When a neutral oxygen vacancy (V$_{O}$) in a sheet of lithium hydroxide (periodic cell with 24 atoms) is calculated with WC (remark: doubtful), the computed width of the largest electronic gap close to E$_F$ is 4.219 eV and the computed gap between the highest occupied and lowest unoccupied levels is 4.219 eV.

We ran HSE06 on Pb substituting for Sb (site 2 of 2) in a sheet of GeSb2Te4 (12.5% Pb) and found that its computed width of the largest electronic gap close to E$_F$ is 0.596 eV, its computed gap between the highest occupied and lowest unoccupied levels is 0.000 eV, its net spin magnetisation per cell is 1 μB and its largest on-site spin moment is 0.066 μB.

We ran HSE06 on MgSnO2 (Pm) and found that its computed width of the largest electronic gap close to E$_F$ is 2.156 eV and its computed gap between the highest occupied and lowest unoccupied levels is 2.156 eV.

When a neutral antimony vacancy (V$_{Sb}$) (next to 2 S and 4 Te) in triclinic Sb$_6$STe$_8$ (P$\bar{1}$) (periodic cell with 30 atoms) is calculated with PBE+D3(BJ), the computed width of the largest electronic gap close to E$_F$ is 0.264 eV and the computed gap between the highest occupied and lowest unoccupied levels is 0.000 eV.

We ran PBE on a neutral chlorine vacancy (V$_{Cl}$) (site 2 of 4) in monoclinic potassium tetrachloroaurate (P2$_1$/c) (periodic cell with 24 atoms) and found that its computed width of the largest electronic gap close to E$_F$ is 2.249 eV.

When substitutional phosphorus on the tin site (P$_{Sn}$) in cubic SnSi$_3$C$_4$ (P$\bar{4}$3m) (substituted fraction x = 1/4) is calculated with LDA, the computed width of the largest electronic gap close to E$_F$ is 1.469 eV and the computed gap between the highest occupied and lowest unoccupied levels is 0.000 eV.

We ran HSE06@PBE on Mg4SnSi3N8 (C2) and found that its computed width of the largest electronic gap close to E$_F$ is 4.075 eV and its computed gap between the highest occupied and lowest unoccupied levels is 4.075 eV.

We ran HSE06@PBE on a neutral Si interstitial in beta-Si3N4 (P63/m) (28-atom cell) and found that its computed width of the largest electronic gap close to E$_F$ is 2.829 eV and its computed gap between the highest occupied and lowest unoccupied levels is 1.155 eV. In the lab, undoped Si3N4 (amorphous) shows a band gap of 5.0 eV (298 K).